Simulation summary

Q: What does DFT (r2SCAN) give for InMg2Ba8 (Immm)?
A: The magnetic moment per atom is 0.31 μB/atom.

Task: estimate the DFT (r2SCAN) result for PdCr (Pnma).
Answer: magnetic moment per atom 0.00 μB/atom

Task: estimate the r2SCAN+U result for VMgP4O12 (C2/c).
Answer: magnetic moment per atom 0.17 μB/atom

Q: What does r2SCAN+U give for Mn5Li2O10 (P-1)?
A: The magnetic moment per atom is 0.00 μB/atom.

Q: What does r2SCAN+U give for PdCuCsF5 (Imma)?
A: The magnetic moment per atom is 0.00 μB/atom.

Task: estimate the DFT (r2SCAN) result for Ag3SrF6 (Cmmm).
Answer: magnetic moment per atom 0.00 μB/atom

Task: estimate the DFT (r2SCAN) result for NaMnC3N3 (R-3).
Answer: magnetic moment per atom 0.00 μB/atom

Task: estimate the DFT (r2SCAN) result for Ga4MnTi (P4/mmm).
Answer: magnetic moment per atom 0.00 μB/atom

Q: What does DFT (r2SCAN) give for Cr4NiZnSe8 (F-43m)?
A: The magnetic moment per atom is 0.71 μB/atom.

Task: estimate the DFT (r2SCAN) result for Cr3V2Si3 (Ibam).
Answer: magnetic moment per atom 0.00 μB/atom

Task: estimate the DFT (r2SCAN) result for Li2Sr6Cd (Fmmm).
Answer: magnetic moment per atom 0.00 μB/atom

Task: estimate the DFT (r2SCAN) result for NiPd6Pt2 (C2/m).
Answer: magnetic moment per atom 0.38 μB/atom